Task: estimate the HSE06 result for Co3NiSi8 (Pm-3m, no. 221) (+4.5% (110) biaxial strain).
Answer: density of states within about 0.4 eV of the Fermi level 0.231 states/eV per atom, energy relative to the unstrained cell 38.05 meV/atom and mean in-plane stress, positive in tension 10.29 GPa